RhCo₃(1 1 0) surface [P4/mmm, no. 123], 5.4 Å thin film | MACE-MPA-0 (machine-learned potential) | surface energy per unit area 2.38 J/m^2
Sb₂OS₂(1 0 0) surface [Cmc2₁, no. 36], 5.8 Å thin film | HSE06 | surface energy per unit area 0.34 J/m^2
Co₂TlSe₂(1 0 1) surface [I4/mmm, no. 139], 3.6 Å thin film | SevenNet-l3i5 (machine-learned potential) | surface energy per unit area 0.43 J/m^2
ZrIrPtZn(1 0 0) surface [I-4m2, no. 119], 8.2 Å thin film | PBEsol | surface energy per unit area 2.30 J/m^2
MgTiCuIn(1 1 0) surface [P4mm, no. 99], 8.5 Å thin film | HSE06 (remark: doubtful: it includes the strain energy of another functional's geometry) | surface energy per unit area 1.18 J/m^2
Pt5Ni4 [C2/m], (100) surface, 8.0 Å film | r2SCAN+rVV10 | surface energy per unit area 2.34 J/m^2
Pb₂Sn₄S₃Se₃(1 1 0) surface [P2/m, no. 10], 3.6 Å thin film | r2SCAN+rVV10 | surface energy per unit area 0.52 J/m^2
YZn₂Ge₂(0 0 1) surface [Cmcm, no. 63], 7.9 Å thin film | PBEsol | surface energy per unit area 1.15 J/m^2
TaZn₈(1 0 0) surface [I4/mmm, no. 139], 8.2 Å thin film | r2SCAN+rVV10+SOC (remark: doubtful: it includes the strain energy of another functional's geometry) | surface energy per unit area 1.22 J/m^2
Ba₂Ag₂Sn(0 1 0) surface [C2/c, no. 15], 12.6 Å thin film | BLYP+D3 (remark: doubtful: it includes the strain energy of another functional's geometry) | surface energy per unit area 1.05 J/m^2
TaRh2 [Cmcm], (001) surface, 5.8 Å film | r2SCAN | surface energy per unit area 2.70 J/m^2
rock-salt SnSe [Fm-3m], (110) surface, 14.7 Å film | LDA (remark: doubtful: it includes the strain energy of another functional's geometry) | surface energy per unit area 0.52 J/m^2
RuRhAl₂(1 1 0) surface [Fm-3m, no. 225], 10.5 Å thin film | r2SCAN | surface energy per unit area 2.43 J/m^2
YNiZnSi₂(1 0 0) surface [I-4m2, no. 119], 3.9 Å thin film | MACE-MPA-0 (machine-learned potential) | surface energy per unit area 1.41 J/m^2
SrOsO₃(0 0 1) surface [C2/m, no. 12], 4.1 Å thin film | LDA (remark: doubtful: it includes the strain energy of another functional's geometry) | surface energy per unit area 1.16 J/m^2
ScMoB₂(0 1 0) surface [Amm2, no. 38], 8.1 Å thin film | rev-vdW-DF2 (remark: doubtful: it includes the strain energy of another functional's geometry) | surface energy per unit area 3.35 J/m^2
Cu₈Al₃(1 0 0) surface [C2/m, no. 12], 11.9 Å thin film | HSE06 (remark: doubtful: it includes the strain energy of another functional's geometry) | surface energy per unit area 1.71 J/m^2
NbRu₂RhAl₂(1 1 0) surface [P4mm, no. 99], 4.3 Å thin film | MACE-MPA-0 (machine-learned potential) | surface energy per unit area 1.99 J/m^2
LiYbPb(11-20) surface [P-6m2, no. 187], 4.8 Å thin film | r2SCAN | surface energy per unit area 0.75 J/m^2
Sc₆PAs₅(0 1 0) surface [C2/m, no. 12], 17.1 Å thin film | PET-OMat-S (machine-learned potential) | surface energy per unit area 1.28 J/m^2
MgLaCuZn [F-43m], (110) surface, 9.7 Å film | r2SCAN | surface energy per unit area 0.97 J/m^2
CuBO₂(1 1 0) surface [I-42d, no. 122], 6.1 Å thin film | r2SCAN+D3(BJ)-ATM | surface energy per unit area 0.67 J/m^2
Zr₄PtCu(1 1 0) surface [P4/mmm, no. 123], 7.0 Å thin film | EAM (force field) | surface energy per unit area 1.63 J/m^2
NiCu5Al6 [Cmmm], (010) surface, 18.5 Å film | HSE06 (remark: doubtful: it includes the strain energy of another functional's geometry) | surface energy per unit area 0.77 J/m^2